DFT results

| Compound | Case | Theory | Remark | Result |
|---|---|---|---|---|
| bare Si(100) slab with p(2×2) dimer buckling | N atom (bonded to 2 C and Si, and to Si of the surface) of intact adsorbed SiH3(NEt2), coverage 0.85 per nm² | HSE06 ΔSCF on r²SCAN+rVV10 geometries | its lab check passed, but had no case like this; at best metastable, as a reacted form is lower | N 1s binding energy (referenced to the vacuum level of the adsorbate-free surface, calibrated to one measured line) 404.95 eV |
| gas-phase reaction SiHMe3 → SiHMe2 + Me | - | ωB97M-V//PBE0-D3(BJ) | - | bond-breaking enthalpy at 298 K 390.3 kJ mol⁻¹; Gibbs free energy of reaction at 298 K and 1 bar 339 kJ mol⁻¹; Gibbs free energy of reaction at 500 K and 1 bar 304 kJ mol⁻¹; Gibbs free energy of reaction at 700 K and 1 bar 270 kJ mol⁻¹ |